Calculated properties

Q: What does r²SCAN+rVV10 give for the reaction CH2* → CH* + H* (decomposition of an adsorbed fragment; the group's H moves to a surface Ge atom that is three or more bonds from its site) bridging neighbouring atoms of two dimers in one row (Ge and Ge) on Si(001)-2×1 topped by a layer of Ge and otherwise clean (periodic cell with a 2.36 nm² cross section) (remark: its k-points omit Γ, so the gap may be too wide; the surface rearranged as it relaxed)?
A: The computed thin-slab band gap including surface states before the reaction is 0.76 eV and the computed transition-state bandgap of the thin slab with surface states included is 0.54 eV.

Q: What does r²SCAN give for a Ga atom (bonded to 4 O at 1.84 to 1.87 Å) (the higher in coupling of 2 such) in a-GaZnO (Ga:Zn = 1:1) (quenched structure 6, no defects) (remark: such values missed their lab check; a learned potential made the glass)?
A: The ⁷¹Ga quadrupole coupling C_Q (eQV_zz/h) is -4.2 MHz and the η (EFG) is 0.67.

Task: estimate the PBE0-D3(BJ)//ωB97X-D3(BJ) result for the reactant complex of the gas-phase ligand exchange SiH(N(CH3)2)3 + Al(CH3)3 → SiH(CH3)(N(CH3)2)2 + Al(N(CH3)2)(CH3)2 (multiplicity = 1) (remark: not checked against measurements).
Answer: H_rel (298 K, separated reactants as zero) -78.2 kJ/mol

Task: estimate the optB88-vdW//rev-vdW-DF2 result for the dissociation of adsorbed CH3C(CH2)NH into adsorbed CH2C(CH2)NH and H on the Hf/N-terminated HfN(100) surface (remark: the same calculation in rev-vdW-DF2 missed its lab check).
Answer: reaction barrier measured from the adsorbed reactant 1.12 eV

Task: estimate the harmonic transition-state theory on r²SCAN+rVV10//rev-vdW-DF2 result for MoBr4* → MoBr3* + Br* on Si-terminated Mo3Si(110) with 8.9 Si/nm² preadsorbed (simulation cell of 1.35 nm² in the surface plane) (remark: the same calculation in rev-vdW-DF2 missed its lab check on clean surfaces' barriers; the saddle has no imaginary mode on a rigid slab; may be too fast, as any rise to the separated fragments isn't counted).
Answer: log10 of the reactive sticking probability at 300 °C 0.0

Task: estimate the r²SCAN ΔSCF on r²SCAN+rVV10 geometries result for a surface Mo atom (bonded to 10 Mo, and to Br of the adsorbate; level with the adsorbate-free surface's top heavy atom; one of 6 alike) beside intact adsorbed TiBr4 on adsorbate-free Mo(110) (adsorbate coverage of 0.89 per nm²) (remark: its lab check passed, but had no case like this; partly dissociated, with a bond stretched by over 18%; at best metastable, as a reacted form is lower).
Answer: Mo 3d5/2 core-level binding energy relative to EF (calibrated against one experimental peak) 227.69 eV, Mo 3d5/2 BE shift from the substrate signal -0.21 eV, initial-state term of ΔEB(Mo 3d5/2) relative to the substrate line -0.05 eV and final-state contribution to the Mo 3d5/2 core-level shift relative to the substrate peak -0.16 eV

Task: estimate the PBEsol + Landauer transport result for the twin boundary in TaN (WC-type, twin plane (10-14)) (remark: the same calculation in r2SCAN missed its lab check on pure metals' clean boundaries; a lower structure may exist; sensitive to the cell, as the crystal has few channels).
Answer: resistance-area product 230 fΩ m², mean electron reflectance 88.4 % and Landauer conductance per unit area 0.003844 ×10¹⁵ S/m²

Task: estimate the G0W0@ωB97X-D3(BJ)//ωB97X-D3(BJ) result for gaseous Cu(OEt) (name: ethoxocopper) (remark: not checked against measurements).
Answer: binding energy of occupied level 7 counted down from the HOMO, degenerate levels counted once 12.9 eV, binding energy of occupied level 8 counted down from the HOMO, degenerate levels counted once 13.7 eV, binding energy of occupied level 9 counted down from the HOMO, degenerate levels counted once 14.8 eV, binding energy of occupied level 10 counted down from the HOMO, degenerate levels counted once 15.4 eV, binding energy of occupied level 11 counted down from the HOMO, degenerate levels counted once 19.4 eV and binding energy of occupied level 12 counted down from the HOMO, degenerate levels counted once 23.2 eV

Q: What does GGA-PBEsol give for a single Au adatom on Ru(0001) under 1.5% of biaxial tension (remark: not checked against measurements)?
A: The Ea for hopping along the fast-diffusion direction is 0.123 eV.

Task: estimate the RPBE//r²SCAN+rVV10 result for the etch step (*Si)(*SiF)SiF2 + H(g) → (*SiF)SiHF2 + *Si• (H• breaking the Si-Si back bond; once the site has reacted with 1 F2) on (110)-oriented silicon in which every top surface atom carries one F atom (periodic slab with a lateral area of 1.25 nm²) (remark: not checked against measurements).
Answer: ΔE_rxn from isolated reactants to product -2.29 eV

Task: estimate the r²SCAN result for the Ag_{Ru} defect in RuTi (No. 221).
Answer: QTAIM atomic charge q(Ag) -0.99 e, Ag site moment, m(Ag) 0 μB, relaxation volume 4.3 Å3, minimum Ag-Ti distance 2.71 Å and minimum Ag-Ru distance 3.07 Å

Task: estimate the HSE06-D3(BJ)//r²SCAN+rVV10 result for the reaction NH2* + H2O2 → OOH* + NH3 (surface group's replacement) on amorphous Si3N4 with 4.3 NH2 and 4.3 NH per nm² (periodic cell with a 1.16 nm² cross section) (remark: not checked against measurements; its edge-sharing tetrahedra may be unusually reactive; one patch of a glass that a learned potential made).
Answer: Ea as the largest rise from a minimum to a saddle point 1.27 eV, saddle-point energy relative to the reactant asymptote 0.29 eV and ΔE‡_rev, largest minimum-to-saddle increase 0.97 eV